Calculated properties

Calculations on As at an interstitial site (Asᵢ) in diamond cubic Si (charge 0, spin 1/2, about Cs symmetry, nucleus: Si with 4 Si at 2.36 to 2.39 Å, 3.04 Å from the atom with the most spin, mean of 2 alike) with PBEsol on HSE06 geometries (remark: the isotropic part lacks core polarization) yield an isotropic ²⁹Si hyperfine coupling a of -63.0 MHz and an axial ²⁹Si hyperfine coupling b (A∥ = a + 2b) of -1.28 MHz.

With PBEsol on HSE06 geometries, we obtain for P on Si's site next to a vacancy of Si in 4H-SiC (space group P63mc) (4H polytype, charge -2, spin 1/2, on the hexagonal site of Si and the quasi-cubic site of Si, about C1 symmetry, nucleus: Si with 4 C at 1.83 to 1.91 Å, 1.83 Å from the atom with the most spin, the lower in isotropic coupling's size of 2 such) (remark: the isotropic part lacks core polarization) an isotropic ²⁹Si hyperfine coupling a of 20.1 MHz and an axial ²⁹Si hyperfine coupling b (A∥ = a + 2b) of 0.28 MHz.